Simulation summary

The band of the symmetric C-H stretch of CH3 bonded to O (2 modes per cell) at the reacting site after the step O-H* + SiPh(OMe)3 → O-SiPh(OMe)2* + MeOH on OH-terminated α-cristobalite SiO2(101) with 4.9 single Si-OH groups per nm² (1.6 nm² cell) was studied in PBEsol (remark: not checked against measurements; the product may have lower forms; rough, from few k-points), where its infrared intensity (per cell, summed over both in-plane directions) equals 35 km/mol.
Within RPBE//r²SCAN+rVV10, the reaction Cl* + H* → HCl(g) (recombinative desorption) at facing atoms of two dimer rows (Si-Cl and Si-H) on otherwise H-covered Si(001) with a (2×1) reconstruction (2.36 nm² cell) (remark: not checked against measurements) is found to have a reaction energy (to the separated products) of 2.80 eV.
Within transition-state theory on ωB97M-V//r²SCAN+rVV10, the reaction O-H* + Hf(NMe2)4 → O-Hf(NMe2)3* + HNMe2 (Hf(NMe2)4 = tetrakis(dimethylamido)hafnium) at a full inhibitor layer of methanesulfonic acid (bound by MeSO3H + OH* → CH3SO3* + H2O; 4.2 per nm²) on amorphous HfO2 with 6.7 OH/nm² (1.19 nm² cell, gas at 10 Pa) (remark: not checked against measurements; a surface atom is drawn up, over an unknown barrier; from a constrained structure, not a true saddle; one patch of a glass that a learned potential made; other bonds change too; the top may be a constrained point on the way into the layer; with estimated vibrations) is found to have a log10 of the reverse rate constant in s⁻¹ (250 °C) of -3.4.
the reaction CH3C(C)CHC(CH3)CHO* + O* → CH3C(C)CC(CH3)CHO* + OH* on Ru(10-11) was studied in harmonic transition-state theory on rev-vdW-DF2 (remark: this method missed its lab check on barriers), where its log10 of the forward rate constant in s⁻¹ (200 °C, per site at unit coverages) equals -4.6, its log10 of the forward rate constant in s⁻¹ (300 °C, per site at unit coverages) equals -1.2, its log10 of the forward rate constant in s⁻¹ (400 °C, per site at unit coverages) equals 1.1 and its log10 of the backward rate constant in s⁻¹ (300 °C, per site at unit coverages) equals 0.6.
An O atom (neighbours Ga at 1.89 Å (which has 4 O), Ga at 1.97 Å (4 O), In at 2.16 Å (4 O); 2.27 Å from the defect) at an O vacancy (charge +2; the missing O was bonded to 2 In and 1 Ga; nearest metals Ga at 2.1 Å, In at 2.4 Å, In at 2.8 Å, Ga at 3.5 Å and In at 3.8 Å) in amorphous InGaZnO4 (cooled at 270 K/ps) was studied in r2SCAN (remark: not checked against measurements; a learned potential made the glass; includes a lasting rearrangement of the glass; without the cell's charged background, about 0.2 eV higher per unit of positive charge; with the core hole its sign may differ), where its initial-state O 1s binding-energy shift (relative to its element's mean in the defect-free film) equals 1.15 eV and its initial-state O 1s binding-energy shift (relative to the same atom without the defect) equals 0.92 eV.